Crystal	Symmetry	Case	Theory	Remark	Workfunction [eV]
Zr3NiCu2Al3	P-62m, hexagonal	(10-10) surface, thickness t = 16.9 Å	r²SCAN	-	3.33
Mn4Co3Ni	I4/mmm	(100) surface, 10.0 Å film	HSE12	doubtful: the cells may be in different spin or electronic states, so their differences needn't come from the stated change	4.06
LaRhSb2	P4/nmm, tetragonal	(101) surface, thickness t = 12.0 Å	GGA-PBEsol	-	4.13
Ca3MgIn	Cmcm, orthorhombic	(001) surface, thickness t = 10.9 Å	HSE	-	3.06
TiRu2Ni3Al4	-	(110) thin film, ≈8-Å-thick layer	MS-PBEl	-	4.55
Fe6Ga	R-3m	(0001) surface, 11.4 Å film	HSE	doubtful: the k-mesh, or the interpolation on it, may be too coarse	3.57
HfPd8Al2	Immm, orthorhombic	(001) surface, thickness t = 6.1 Å	GGA-PBEsol	-	4.82
PdAuAl4	P4/mmm	(101) surface, 13.7 Å film	TM	-	4.37
SrAgAl2Si	Imm2	(100) surface, 6.3 Å film	GGA-PBEsol	-	3.85
Hf2Nb2Zn	I4/mmm, tetragonal	(110) surface, thickness t = 7.0 Å	GGA-PBEsol	-	4.44
LaZnSi	P-6m2, hexagonal	(11-20) surface, thickness t = 23.0 Å	GGA-PBEsol	-	3.53
Sc5GeTe5	C2/m	(100) surface, 6.0 Å film	HSE	-	4.09
SrCuGe	P2_13, cubic	(001) surface, thickness t = 6.5 Å	r²SCAN	-	2.93
Au2Cu8Ge	-	(100) thin film, thickness t ≈ 13 Å (ordered-cell indices)	DFT-LDA	-	5.23
Mg3Au2In	P4/mmm, tetragonal	(101) surface, thickness t = 6.3 Å	r2SCAN+D3(BJ)-ATM	-	3.94
Nb5Ir4Pd	P4/mmm	(110) surface, 6.0 Å film	GGA-PBEsol	-	4.49
Zr4Zn2S	C2/m, monoclinic	(100) surface, thickness t = 13.3 Å	DFT-LDA	-	3.89
InGaAl2N4	C2/m, monoclinic	(010) surface, thickness t = 7.5 Å	GGA-PBEsol	-	4.55
La2CuAl6Si4	R-3m, rhombohedral	(10-11) surface, thickness t = 3.6 Å	GGA-PBEsol	-	4.13
In6AsSb5	Amm2	(110) surface, 8.4 Å film	GGA-PBEsol	-	4.20
PdAsO4	I4_1md, tetragonal	(110) surface, thickness t = 6.9 Å	HSEsol	-	7.87
In2Ge	Fm-3m, cubic	(110) surface, thickness t = 7.2 Å	r²SCAN	-	4.17
Nb8Mn	I4/mmm	(100) surface, 4.8 Å film	optPBE-vdW	-	3.91
Ca3ZnAl3Ge2	P-62m	(10-10) surface, 6.0 Å film	r2SCAN+SOC	-	3.32
NiAu6Cu5	Immm, orthorhombic	(001) surface, thickness t = 11.9 Å	HSE03	-	4.80
VCo3Ni3	P6_3/m, hexagonal	(0001) surface, thickness t = 10.0 Å	r2SCAN+rVV10	doubtful	4.96
RuIn3	-	(100) thin film, approximately 10 Å thick, with Ga on the outermost In sites	r²SCAN	-	4.33
TaMo	P4mm, tetragonal	(110) surface, thickness t = 6.8 Å	r²SCAN	-	4.69
NbNiCuAl	F-43m, cubic	(110) surface, thickness t = 6.3 Å	GGA-PBEsol	-	4.62
CoNi3	P-6m2, hexagonal	(11-20) surface, thickness t = 4.9 Å	GGA-PBEsol	-	4.55
MgLaRhSi2	I-4m2, tetragonal	(100) surface, thickness t = 8.2 Å	HISS	-	3.46
ScZr4In5	P4/mmm, tetragonal	(101) surface, thickness t = 9.3 Å	vdW-DF3-opt2	-	3.95